DFT results

Within optB88-vdW, As substituting for Se (next to 3 Ta) in HfTaS2Se2 [Cm] (1 in 12) is found to have a D(E) averaged from about 0.4 eV below to about 0.4 eV above E_F of 0.326 states/eV per atom.

Ti substituting for W (site 3 of 5) in V2W5C2N5 [P3m1] (6.67% Ti) was studied in r2SCAN meta-GGA, where its D(E) averaged from about 0.4 eV below to about 0.4 eV above E_F equals 0.325 states/eV per atom.

Ge replacing Si (GeSi) (next to 2 Si) in orthorhombic Y₃Si₄ [No. 63] (1/16 substitution) was studied in GGA-PBEsol, where its ΔE_sub equals 0.0 eV.

Within PBEsol+DMFT, monoclinic GdNi₂Al₅ [No. 12] is found to have a largest lasting magnetic moment of any d shell in the paramagnetic regime of 0.028 μB, a maximum equal-time d-shell moment of 0.937 μB and a quasiparticle mass enhancement of 1.056.

orthorhombic Ag₄Au₄Sn [No. 44] was studied in SevenNet-l3i5 (machine-learned potential), where its cell volume per atom equals 19 Å³ per atom.

Within LAK, As replacing Te (AsTe) (site 2 of 4) in monoclinic Ge₇SSe₂Te₄ [No. 8] (1/12 substitution) (remark: doubtful: it includes the strain energy of another functional's geometry) is found to have a ΔE_sub of 0.4 eV.

Within optB88-vdW, Ca6NiAs2 [P-62m] is found to have a D(E) averaged from about 0.4 eV below to about 0.4 eV above E_F of 0.544 states/eV per atom.

A (101̄0)-oriented surface of trigonal NbMo₂ [No. 164] (3.9-Å-thick slab) was studied in PET-MAD-S 1.6 (machine-learned potential), where its surface formation energy equals 2.8 J/m².

Within r2SCAN meta-GGA, tetragonal Nb₂Au₁₂ZnNi [No. 139] (remark: doubtful: the cell and its end members may not have kept one structure) is found to have an excess enthalpy over a mechanical mixture of P4/mmm NbAu₆Ni and P4/mmm NbAu₆Zn of -3.387 meV atom⁻¹.

Within SG4, Ag replacing Au (AgAu) in hexagonal Au₂Bi₃ [No. 194] (1/12 substitution) is found to have a D(E) averaged from about 0.4 eV below to about 0.4 eV above E_F of 0.391 states/eV per atom.

Within N12, a (110)-oriented surface of cubic Ba₂LuWO₆ [No. 225] (11.7-Å-thick slab) is found to have a D(E) averaged from about 0.2 eV below to about 0.2 eV above E_F of 0.415 states/eV per atom.

A (112̄0)-oriented surface of rhombohedral InBiSe₂ [No. 160] (8.4-Å-thick slab) was studied in LAK, where its electron affinity χ equals 3.3 eV.

Within MS1, a (010)-oriented surface of monoclinic NaAlSe₂ [No. 15] (4.4-Å-thick slab) is found to have an electron affinity χ of 2.3 eV.

Within vdW-DF-cx, cubic YPdZn₄ [No. 216] is found to have a D(E) averaged from about 0.4 eV below to about 0.4 eV above E_F of 0.551 states/eV per atom.

Within r²SCAN50, In replacing Cd (InCd) in orthorhombic Fr₂CdTe₂ [No. 72] (1/6 substitution) (remark: doubtful) is found to have a calculated largest E_g near the Fermi energy of 2.315 eV.

Cd replacing Ga (CdGa) (site 1 of 2) in rhombohedral In₃Ga₂AlN₆ [No. 146] (1/4 substitution) was studied in r2SCAN meta-GGA, where its ΔE_sub equals 3.0 eV.

trigonal Au₇Ag₂ [No. 162] was studied in r²SCAN+D4+SOC (remark: doubtful: it includes the strain energy of another functional's geometry), where its ΔH_f equals 0.0 eV/atom.

Within GGA-PBEsol, a (110)-oriented surface of tetragonal Ti₂Pd₂GaSb [No. 122] (4.3-Å-thick slab) is found to have an E_vac − E_F of 4.2 eV.

Within HSE03, monoclinic Cs₃IrF₆ [No. 12] is found to have a calculated largest E_g near the Fermi energy of 4.394 eV and a calculated gap between the highest occupied and lowest unoccupied levels of 4.394 eV.

AuGaS2 [R-3m] was studied in r²SCAN+D3(BJ), where its hole effective mass (harmonic mean over directions) equals 0.541 m_0.

Within mBEEF, a neutral F vacancy (VF) (4-fold site) in tetragonal RbLi₂F₃ [No. 139] (30-site supercell) is found to have a net μ_spin per cell of 1 μB and a highest spin moment of any atom of 0.015 μB.

A 2D sheet of InSiS₃ was studied in GW (G0W0@r²SCAN), where its calculated electronic band gap equals 3.8 eV.

Within GGA-PBEsol, a (001)-oriented surface of orthorhombic Ti₆Co₅Cu [No. 71] (12.5-Å-thick slab) is found to have a surface formation energy of 2.0 J/m².

Within GGA-PBEsol, Si replacing In (SiIn) (next to 2 Ga and 10 In) in monoclinic In₆Ga [No. 12] (1/24 substitution) (remark: doubtful) is found to have a ΔE_sub of 0.9 eV.